{"formula": "BaZrO3 (BZO)", "sg": "Pm-3m", "case": "cubic perovskite, uniaxial tension along [111], lateral stresses relaxed", "xc": "r2SCAN", "remark": "past the first instability in r2SCAN", "distance between the Ba-O neighbours that the load stretches most (at 52.5% tensile strain) [Å]": 4.031, "distance between the Ba-O neighbours that the load stretches most (at 55% tensile strain) [Å]": 4.086, "distance between the Ba-O neighbours that the load stretches most (at 57.5% tensile strain) [Å]": 4.141}